First-principles data

copper dialuminide (CuAl₂) (space group No. 140), hafnium diffusing by the vacancy mechanism, occupying the Al lattice site, associated with a missing Al atom
functional: r2SCAN
remark: not checked against measurements
Eb(solute–vacancy), with Eb > 0 for attraction: 1.15 eV

dimolybdenum nitride (Mo₂N) (space group No. 141), silver diffusing by the vacancy mechanism, occupying the Mo lattice site, associated with a missing Mo atom
functional: PBEsol on r2SCAN geometries
remark: not checked against measurements; the host's order may not be its lowest; the perfect host can distort, which makes this less sure; may not be converged with the cell's size
Eb(solute–vacancy), with Eb > 0 for attraction: 0.52 eV